Calculations on Sc2GaN3 (space group No. 139) with LDA yield a volume per atom of 10 Å³/atom.